Crystal	Space group	Method	Remark	Net magnetic moment [μB per atom]
Fe2Pt4Ni3	C2/m	hybrid DFT (HSE06)	-	1.23
LaCo2AsN	Cmcm	DFT-PBEsol	-	0.29
orthorhombic perovskite samarium scandate	-	DFT (r2SCAN)	-	1.00
rubidium manganese bromide	P63/mmc	DFT (r2SCAN)	not the ground state	1.00